Calculated properties

According to HSE06 (relaxed in HSE06), a-InGaZnO (In:Ga:Zn = 3:2:1) with one O atom replaced by Cl (parent site O, CN = 3: Ga (1.84 Å), In (2.08 Å), In (2.11 Å)) (remark: a learned potential made the glass; not checked against measurements; one site in one model; the ion has left its site, so it's more like an interstitial near a neutral vacancy) has a (1+/1-) CTL below the CBM of -1.10 eV.
According to HSE06 (relaxed in HSE06), interstitial O in amorphous In-Ga oxide (In:Ga = 1:5) (at a site where it rests at charge 0 as a peroxide ion, with O bonded to Ga at 1.91 Å, Ga at 2.07 Å, and O bonded to Ga at 1.98 Å, Ga at 2.29 Å) (remark: a learned potential made the glass; not checked against measurements, and a related check on crystals missed; the RPA puts such levels lower in energy; one site in one model) has a (0/2-) CTL below the CBM of 1.15 eV.
At the HISS level, O-vacancy defect in a-In-Ga-Zn-O of metal composition In:Ga:Zn = 2:1:1 (atomic) (171-atom cell, configuration 5) (remark: a learned potential made the glass; not checked against measurements; corrected for the glass's own relaxation) shows a +2/0 transition level depth below the conduction band edge, from the global-minimum site of each charge state of 0.31 eV.
At the DD-PBE0 level, a-InGaZnO (In:Ga:Zn = 2:3:1) with one O atom replaced by N (fourfold-coordinated O site, originally 1.91 Å from Ga, 1.95 and 1.98 Å from two Zn, 2.20 Å from In) (remark: a learned potential made the glass; not checked against measurements, and a related check on crystals missed; a single hole may be bound too weakly; one site in one model; includes a lasting rearrangement of the glass) shows a (1+/0) CTL below the CBM of 1.17 eV and a (1+/0) CTL above the VBM of 2.58 eV.
According to HSE06, N on O's site in amorphous Ga-Zn oxide (Ga:Zn = 5:1) (at an O site originally bonded to Ga at 1.81 Å, Ga at 1.84 Å, Zn at 2.08 Å) (remark: a learned potential made the glass; not checked against measurements, and a related check on crystals missed; the RPA puts such levels lower in energy; one site in one model) has a (1+/1-) CTL below the CBM of 1.65 eV.
According to HISS, the N dopant at the O site of amorphous In-Ga-O with cation ratio In:Ga = 2:1 (O site originally coordinated by two Ga at 1.85 and 1.87 Å and one In at 2.30 Å) (remark: a learned potential made the glass; not checked against measurements, and a related check on crystals missed; a single hole may be bound too weakly; one site in one model; may include the glass's own relaxation) has a (1+/0) CTL below the CBM of 1.50 eV, a (0/1-) CTL below the CBM of 0.45 eV, a (1+/0) CTL above the VBM of 1.82 eV and a (0/1-) CTL above the VBM of 2.87 eV.
At the r2SCAN level, interstitial oxygen in low-density amorphous InGaZnO<sub>4</sub> (5.53 g/cm³) (site with a peroxo group for q = 0, binding Ga (1.87 Å) and Zn (1.95 Å) through one O, and two Zn (1.96, 2.19 Å) through the other) (remark: a learned potential made the glass; not checked against measurements, and a related check on crystals missed; a single hole may be bound too weakly; one site in one model) shows a (1-/2-) CTL below the CBM of 0.65 eV and a (1-/2-) CTL above the VBM of 0.84 eV.
At the r2SCAN level, the +2 charge state of a peroxide created by self-trapping of holes in a-In-Ga-O (In-to-Ga ratio of 1 to 2) (residing within a few Å of an O atom with states at the top of the valence band, original first shell: 1 Ga at 1.80 Å, 2 In at 2.13 and 2.20 Å) (remark: a learned potential made the glass; not checked against measurements, and a related check on crystals missed; one site in one model) shows a (2+/0) CTL below the CBM of 1.48 eV and a (2+/0) CTL above the VBM of 0.29 eV.
At the r2SCAN+rVV10 level, an adatom of Pt on free-standing monolayer h-BN (remark: the conduction band edge is a weakly bound state; such values missed their lab check) shows a (1+/0) CTL below the CBM of 5.60 eV and a (0/1-) CTL below the CBM of 1.79 eV.
At the DD-PBE0 level, an intact O<sub>2</sub> molecule in the interstitial space of amorphous In–Ga–Zn oxide (In/Ga/Zn = 10/1/1) (site by a void, relaxed structure for q = 0: triplet O<sub>2</sub>, zero metal coordination on each O) (remark: a learned potential made the glass; not checked against measurements, and a related check on crystals missed; one site in one model) shows a (0/1-) CTL below the CBM of 0.63 eV.
According to DD-PBE0, amorphous gallium zinc oxide (Ga:Zn = 2:1 in atomic ratio) with interstitial oxygen (at a site where it rests at charge 0 as a peroxide ion, with O bonded to Ga at 1.89 Å, Ga at 2.00 Å, Zn at 2.45 Å, and O bonded to Zn at 1.97 Å, Ga at 2.07 Å) (remark: a learned potential made the glass; not checked against measurements, and a related check on crystals missed; a single hole may be bound too weakly; one site in one model) has a (0/1-) CTL below the CBM of 1.44 eV, a (1-/2-) CTL below the CBM of 2.54 eV, a (0/1-) CTL above the VBM of 3.19 eV and a (1-/2-) CTL above the VBM of 2.09 eV.
At the DD-PBE0 level, H_i in a-In-Ga-Zn-O (In:Ga:Zn = 2:1:2) (sample mean) (remark: a learned potential made the glass; not checked against measurements; some of its traps are shallow in r2SCAN, and may ionise in a larger cell) shows a +1/-1 transition level depth below the conduction band edge, from the global-minimum site of each charge state of -0.41 eV.
According to HSE06 (relaxed in HSE06), an intact O<sub>2</sub> molecule in the interstitial space of amorphous In–Ga–Zn oxide (In/Ga/Zn = 5/1/3) (site: beside a void, form at q = 0: triplet O<sub>2</sub>, metal bonds: none on the first O, In at 2.59 Å on the second O) (remark: a learned potential made the glass; not checked against measurements, and a related check on crystals missed; one site in one model) has a (0/1-) CTL below the CBM of 0.47 eV.
At the HISS level, H_i in a-In-Ga-Zn-O (In:Ga:Zn = 1:3:2) (sample mean) (remark: a learned potential made the glass; not checked against measurements; some of its traps are shallow in r2SCAN, and may ionise in a larger cell) shows a +1/-1 transition level depth below the conduction band edge, from the global-minimum site of each charge state of -0.02 eV.
At the r2SCAN level, amorphous indium gallium oxide (In:Ga = 3:1 in atomic ratio) with interstitial oxygen (site optimized at q = 0 to a peroxide unit, with In neighbors 2.23 and 2.24 Å from one O and 2.07 and 2.17 Å from the other) (remark: a learned potential made the glass; not checked against measurements, and a related check on crystals missed; the RPA puts such levels lower in energy; one site in one model) shows a (0/2-) CTL below the CBM of 0.43 eV.
According to DD-PBE0, the +2 charge state of a peroxide created by self-trapping of holes in a-Ga-Zn-O (Ga-to-Zn ratio of 1 to 1) (within a few angstroms of a valence-band-edge oxygen atom, originally with zinc neighbors at 1.91, 1.99, 2.02 and 2.05 Å) (remark: a learned potential made the glass; not checked against measurements, and a related check on crystals missed; one site in one model) has a (2+/0) CTL below the CBM of 2.99 eV and a (2+/0) CTL above the VBM of 1.36 eV.